Simulation summary

With LAK, we obtain for ScAuO₂ (space group P6₃/mmc, hexagonal) ((0001) in-plane biaxial strain of +0.5%) a calculated smallest direct gap of 2.533 eV. Calculations on Hf₂Ti₂O (space group P4/mmm, tetragonal) (uniaxial strain ε = +2% along [110]) with rev-vdW-DF2 yield a density of states within about 0.2 eV of the Fermi level of 0.803 states/eV per atom, an energy relative to the unstrained cell of 3.814 meV/atom and a uniaxial stress, positive in tension of 3.990 GPa.